DFT results

[optB88-vdW] Ba3Nb2S7 in I4/mmm, Sb substituting for Nb, 1 in 4: density of states within about 0.4 eV of the Fermi energy = 0.364 states/eV per atom
[rVV10] Ta₂WVS₈ in Pmm2, orthorhombic: density of states within about 0.4 eV of the Fermi energy = 0.425 states/eV per atom, near-E_F spin polarization = -13.23 %, largest atomic spin magnetic moment = 1.096 μ_B
[DFT (PBEsol)] HfCoSi in Pnma, orthorhombic, Al_Co center, 25% Al-doped: density of states within about 0.4 eV of the Fermi energy = 0.549 states/eV per atom
[HISS] TiRh4Zn2Ga in P4/mmm, neutral Zn-on-Ga antisite, 32-atom cell: density of states within about 0.4 eV of the Fermi energy = 0.198 states/eV per atom
[mBEEF] Ca₃Mg₄La in P4/mmm, tetragonal, La_Ca[0] center (site 1 of 2), 32-atom host supercell: density of states within about 0.4 eV of the Fermi energy = 0.868 states/eV per atom
[hybrid DFT (HSE06)] ordered BaMg₀.₇₅Zn₀.₂₅ in P4/mmm, tetragonal, V_Zn[0] center, 32-atom host supercell: density of states within about 0.4 eV of the Fermi energy = 0.825 states/eV per atom
[hybrid DFT (HSE06)] CaAu₆Ge₂ in P4/mmm, tetragonal: density of states within about 0.4 eV of the Fermi energy = 0.253 states/eV per atom
[hybrid DFT (HSE06)] LaHfRh₂ in P4/mmm, tetragonal, V_Hf[0] center, 32-atom host supercell: density of states within about 0.4 eV of the Fermi energy = 0.577 states/eV per atom
[hybrid DFT (HSE06)] SrLaRu₂Ge₂ in P4mm, tetragonal, V_Ru[0] center, 24-atom host supercell: density of states within about 0.4 eV of the Fermi energy = 0.528 states/eV per atom
[hybrid DFT (HSE06)] La2Au4Ga3Sb in P-4m2, neutral La vacancy, 30-atom cell: density of states within about 0.4 eV of the Fermi energy = 0.418 states/eV per atom
[DFT (PBEsol)] Ca₂Cu₄ZnGe₃ in P4̄m2, tetragonal, Ga_Zn center, 1 out of 4: density of states within about 0.4 eV of the Fermi energy = 0.387 states/eV per atom
[r2SCAN+rVV10+SOC] Hf₂Ni in I4/mcm, tetragonal (remark: doubtful: the average over energy may be far from the value at the Fermi level itself, and can even change the other way): density of states within about 0.4 eV of the Fermi energy = 1.025 states/eV per atom